{"formula": "CaLaAsTe", "sg": "#160", "case": "neutral Te monovacancy (V_{Te}), Te-rich", "xc": "r2SCAN+rVV10", "ΔEf [eV]": 4.14}
{"formula": "Ba4O(O2)3", "sg": "#139", "xc": "r²SCAN", "calculated band gap [eV]": 2.09}
{"formula": "L12 TiAl3", "sg": "Pm-3m", "xc": "r2SCAN, from the Fermi surface", "mean intraband plasma frequency [eV]": 6.05}
{"formula": "TlBa2NbO6", "sg": "#225", "case": "(311) surface plane", "xc": "r²SCAN", "specific surface energy [J/m²]": 1.02}
{"formula": "bismuth orthoniobate", "sg": "#36", "xc": "r²SCAN", "calculated density [g/cm^3]": 7.28, "formation energy ΔEcp relative to the most competing phases [meV atom⁻¹]": 25, "E_coh [eV atom⁻¹]": 5.63, "measured": "BiNbO4 (phase not stated): density 7.297 g/cm³ (from XRD lattice parameters)"}
{"formula": "Ti3C2Sb", "sg": "#194", "case": "(0001) surface plane", "xc": "r²SCAN", "specific surface energy [J/m²]": 0.91}
{"formula": "Ac3Si6N11", "sg": "#113", "case": "Si-site B (B_{Si})", "xc": "r2SCAN, against HSE06's band edges", "defect donor level below the conduction band edge [eV]": 3.35, "trap depth of the deepest defect level, relative to the nearest band edge [eV]": 1.03, "B acceptor transition level relative to the VBM [eV]": 1.03}
{"formula": "CoOsAl2", "sg": "#225", "xc": "r²SCAN", "net magnetization [μB per atom]": 0.00}